Calculations on monoclinic Sr2Cu2ZrSe5 (C2/m, monoclinic) (+3% [010] uniaxial strain) with r²SCAN yield a longest Cu–neighbour distance in the first coordination sphere of 2.456 Å and an average Poisson strain of -0.764 %.

Calculations on Cu2SnTe3 (Imm2) (+1.5% biaxial strain in the (010) plane) with r²SCAN yield a longest Cu–neighbour distance in the first coordination sphere of 2.601 Å and an out-of-plane strain normal to (010) of -1.023 %.

With r²SCAN, we obtain for orthorhombic Cu3InSn3Bi (Pmm2, orthorhombic) a longest Cu–neighbour distance in the first coordination sphere of 2.893 Å.

With r²SCAN, we obtain for monoclinic CoCu6Al7 (P2/m, monoclinic) ((001) plane strained biaxially by +0.75%) a longest Cu–neighbour distance in the first coordination sphere of 2.989 Å and an out-of-plane strain normal to (001) of -1.007 %.

Calculations on orthorhombic Cu2ZnSnS4 (copper zinc tin sulfide) (Pmn21, orthorhombic) with HSE06 yield a longest Cu–neighbour distance in the first coordination sphere of 2.347 Å.

With r²SCAN, we obtain for monoclinic Ni2Ag2Cu3Al3 (Cm, monoclinic) (at p = 9 GPa) a longest Cu–neighbour distance in the first coordination sphere of 2.879 Å and a relative change in volume ΔV/V_0 of -5.890 %.

With r²SCAN, we obtain for Cu3Ni3Sn2 (Pm) (+1.2% biaxial strain in the (010) plane) a longest Cu–neighbour distance in the first coordination sphere of 2.894 Å and an out-of-plane strain normal to (010) of -1.053 %.

Calculations on orthorhombic Ti2W10Al3Cu (Fmm2, orthorhombic) ((001) plane strained biaxially by +4.5%) with r²SCAN yield a longest Cu–neighbour distance in the first coordination sphere of 2.876 Å and an out-of-plane strain normal to (001) of -2.492 %.

Calculations on monoclinic Ni2AgCu5 (C2/m, monoclinic) (+3% [001] uniaxial strain) with r²SCAN yield a longest Cu–neighbour distance in the first coordination sphere of 2.672 Å and an average Poisson strain of -0.924 %.

Calculations on HfScCu2Si2 (P21/m) (+2.4% biaxial strain in the (100) plane) with r²SCAN yield a longest Cu–neighbour distance in the first coordination sphere of 3.058 Å and an out-of-plane strain normal to (100) of -1.551 %.

Calculations on V2Cu3Ni3 (Pmmm) (+1.2% uniaxial strain along [010]) with PBEsol yield a longest Cu–neighbour distance in the first coordination sphere of 2.636 Å and an average Poisson strain of -0.495 %.

Calculations on orthorhombic CoRh3Cu4Al8 (Imm2, orthorhombic) ((001) plane strained biaxially by +1.5%) with r²SCAN yield a longest Cu–neighbour distance in the first coordination sphere of 2.916 Å and an out-of-plane strain normal to (001) of -0.739 %.

Calculations on orthorhombic Au2CuAlTe4 (Aem2, orthorhombic) (at p = 0.5 GPa) with r²SCAN yield a longest Cu–neighbour distance in the first coordination sphere of 2.554 Å and a relative change in volume ΔV/V_0 of -0.838 %.

Calculations on orthorhombic Ni3AuCu2Sn2 (Amm2, orthorhombic) (+1% [001] uniaxial strain) with r²SCAN yield a longest Cu–neighbour distance in the first coordination sphere of 3.099 Å and an average Poisson strain of -0.351 %.

With r²SCAN, we obtain for orthorhombic Ag2AuCu5 (Amm2, orthorhombic) a longest Cu–neighbour distance in the first coordination sphere of 2.770 Å.

Calculations on monoclinic Cu2ZnGeS2Te2 (C2, monoclinic) ((001) plane strained biaxially by -1.2%) with HSE06 yield a longest Cu–neighbour distance in the first coordination sphere of 2.300 Å and an out-of-plane strain normal to (001) of 1.147 %.